compound  space group  system  method  remark  result
InGaB4As6  Cm  -  PBEsol  doubtful: it relaxed to a cell whose proportions differ from the given one's by over 8%  cell volume per atom 16.9 Å³/atom
ordered Mg₀.₃₇₅Cd₀.₂₅Zn₀.₃₇₅Se  Pm, No. 6  -  r²SCAN  -  a-axis lattice constant 7.211 Å; b-axis lattice constant 4.154 Å; c lattice constant 13.84 Å
Pd-Cu-Zn-Al compound PdCuZnAl  -  slab cut parallel to the (110) plane, approximately 11 Å thick, with Sn on the outermost Al sites  HSE06  -  work function 4.53 eV
Co-Cu compound Co₇Cu  Imm2, No. 44  (100) slab, film thickness 4.9 Å  MACE-MPA-0 (machine-learned potential)  -  surface energy γ 2.41 J m-2
CaO2  C2/c  (010) surface, 3.5 Å film  WC  -  valence band maximum below the vacuum level 5.11 eV
Ca-Ga-Al compound Ca₂Ga₂Al₅  P4/mmm, No. 123  neutral Al vacancy (12-fold site), simulation box of 36 atoms  SOGGA  -  average DOS within approximately ±0.4 eV of the Fermi level 0.346 states/eV per atom
InGa2AlSb4  P-4m2  neutral In-on-Al antisite, 32-atom cell, from the pure elements  r²SCAN  -  ΔEf 0.11 eV
yttrium cobalt germanide (YCoGe₂)  Cmcm, No. 63  (100) slab, film thickness 10.2 Å  PBEsol  -  average DOS within approximately ±0.2 eV of the Fermi level 0.776 states/eV per atom
Nb-Mo compound Nb₂Mo₃  R3̄m, No. 166  neutral Mo vacancy (next to 4 Mo and 4 Nb), simulation box of 35 atoms  r²SCAN  -  average outward movement of the atoms coordinating the defect site -0.032 Å; maximum host-atom displacement 0.079 Å
zirconium aluminum tin antimonide (Zr₁₀AlSnSb₄)  I422, No. 97  -  HSE06  -  heat of formation -0.80 eV/atom
In6AlP4As3  Cm  neutral Al-on-As antisite (site 1 of 3), 42-atom cell  r²SCAN  -  average outward movement of the atoms coordinating the defect site 0.024 Å; maximum host-atom displacement 0.105 Å
Mg-Zn-Al compound Mg₆ZnAl  C2/m, No. 12  Zn-site Sn, 1 out of 4  SG4  doubtful  energy of substitution -0.31 eV
Ti-Ta-Ru-Co compound TiTa₃RuCo₇  R3m, No. 160  Ru-site Fe, 1 out of 4  PBEsol  -  a-axis lattice constant 4.702 Å; c lattice constant 23.28 Å; mean distance between the dopant and its 6 nearest neighbours 2.359 Å; volume change per atom -0.657 %
Mn2IrGa  P4/mmm  -  PBEsol  not the ground state  maximum local spin moment 2.454 Bohr magnetons
PdNb₂Se₅S  Cm, No. 8  -  HSE06+D3(BJ)  doubtful: it includes the strain energy of another functional's geometry  energy of mixing ΔE_mix (reference states: PdNb₂S₆ and PdNb₂Se₆, both in space group C2/m) 0.878 meV atom⁻¹
TaVO5  P4/n  (100) surface, 10.2 Å film  PBEsol  doubtful: the cell's symmetry or starting geometry may have kept it from a lower structure  surface energy γ 0.82 J m-2